SnGe3Te8 (P-4, #81) by DFT-HSE06 => computed smallest direct gap 0.506 eV